zinc blende gallium monoarsenide, B–vacancy complex (BGa–VAs), charge 0, spin 1/2, about Cs symmetry, nucleus: As with 4 Ga at 2.44 to 2.50 Å, 6.59 Å from the atom with the most spin, mean of 2 alike | r²SCAN on HSE06 geometries (remark: this charge is never the stable one; the isotropic part lacks core polarization; in a test radical the isotropic part was over 25% off the all-electron value) | ⁷⁵As isotropic hfcc 48.4 MHz | axial component T of the As-75 hyperfine tensor (A∥ = a_iso + 2T) 1.80 MHz